We ran DFT-r2SCAN on AlRhFeTi (space group F4̄3m, cubic) (at 300 K) and found that its cutoff frequency for 50% of the phonon heat transport is 134 cm-1 and its cutoff frequency for 90% of the phonon heat transport is 256 cm-1. When Y₂BaSi₂O₇F₂ (space group P1̄, triclinic) (at 300 K) is calculated with DFT-r2SCAN, the cutoff frequency for 50% of the phonon heat transport is 53 cm-1 and the cutoff frequency for 90% of the phonon heat transport is 182 cm-1. When Pt₂CuS₄ (space group P2/m, monoclinic) (at 300 K) is calculated with DFT-r2SCAN, the cutoff frequency for 50% of the phonon heat transport is 45 cm-1 and the cutoff frequency for 90% of the phonon heat transport is 99 cm-1. When Mg4B6O12Se (space group I-43m) (at 300 K) is calculated with DFT-r2SCAN, the cutoff frequency for 50% of the phonon heat transport is 79 cm-1 and the cutoff frequency for 90% of the phonon heat transport is 280 cm-1. When PtMgBa₃O₆ (space group R3̄c, rhombohedral) (at 600 K) is calculated with DFT-r2SCAN, the cutoff frequency for 50% of the phonon heat transport is 55 cm-1 and the cutoff frequency for 90% of the phonon heat transport is 163 cm-1. When RhInZnO₄ (space group Imma, orthorhombic) (at 300 K) is calculated with DFT-r2SCAN, the cutoff frequency for 50% of the phonon heat transport is 57 cm-1 and the cutoff frequency for 90% of the phonon heat transport is 171 cm-1. When B19 MoIr (space group Pmma) (at 600 K) is calculated with DFT-r2SCAN, the cutoff frequency for 50% of the phonon heat transport is 123 cm-1 and the cutoff frequency for 90% of the phonon heat transport is 175 cm-1. When IrAlMnO₆ (space group P3̄1c, trigonal) (at 600 K) is calculated with r²SCAN+U, the cutoff frequency for 50% of the phonon heat transport is 95 cm-1 and the cutoff frequency for 90% of the phonon heat transport is 297 cm-1.